Simulation summary

crystal & space group & system & theory & remark & result \\
\hline
MoInO4 & Cmmm & (010) surface, 10.2 Å film & vdW-DF-C09 & - & highest spin moment of any atom 0.878 μB \\
ZnGa$_{2}$Se$_{4}$ (zinc selenogallate) & Fd$\bar{3}$m & - & B3PW91 & - & cell volume per atom 22.1 Å³ per atom \\
PdLa$_{2}$As$_{2}$ & P6$_{3}$/mmc & Pt incorporated on the Pd sublattice, sublattice concentration 1/6 & OFR2 & doubtful: it includes the strain energy of another functional's geometry & ΔE$_{sub}$ -0.17 eV \\
Pd$_{12}$Y$_{3}$La & P4/mmm & neutral missing Pd atom (site 3 of 5), supercell size: 32 atoms & DFT-PBEsol & - & DOS within ~0.4 eV of E$_{F}$ 0.497 states/eV per atom \\
In$_{3}$Rh$_{3}$Nb$_{3}$LiNa$_{2}$ & Imm2 & - & TM & doubtful: it includes the strain energy of another functional's geometry & mixing enthalpy with respect to F$\bar{4}$3m LiNbRhIn and F$\bar{4}$3m NaNbRhIn 4.911 meV atom⁻¹ \\
magnesium metasilicate post-perovskite & Cmcm & Co incorporated on the Mg sublattice, sublattice concentration 1/6 & r2SCAN+rVV10 & - & M$_{tot}$ per cell 3 μB; highest spin moment of any atom 2.648 μB \\
V$_{5}$S$_{8}$ (pentavanadium octasulfide) & C2/m & Mn incorporated on the vanadium sublattice (site 3 of 3), sublattice concentration 1/10 & MACE-MPA-0 (machine-learned potential) & - & ΔE$_{sub}$ 0.98 eV \\
Sn$_{3}$Pd$_{4}$SrBa$_{2}$ & P$\bar{4}$m2 & - & r2SCAN+D3(BJ)-ATM & - & DOS within ~0.4 eV of E$_{F}$ 0.579 states/eV per atom \\
ZrBaP$_{2}$ & C2/m & - & TPSS & - & DOS within ~0.4 eV of E$_{F}$ 0.210 states/eV per atom \\
Rh$_{3}$Y$_{2}$Si & R$\bar{3}$m & - & r2SCAN+rVV10 & - & DOS within ~0.4 eV of E$_{F}$ 0.479 states/eV per atom \\
AuLaS$_{2}$ & Pmma & - & PET-MAD-S 1.6 (machine-learned potential) & - & formation enthalpy -1.55 eV atom⁻¹ \\
CaY2Al9 & R-3m & Sr substituting for Y, 1 in 8 & DFT-r2SCAN & - & unit-cell parameter a 5.626 angstrom; cell length c 26.26 angstrom; avg. dopant–NN distance (16 neighbors) 3.356 angstrom; relative variation of the volume per atom 0.953 % \\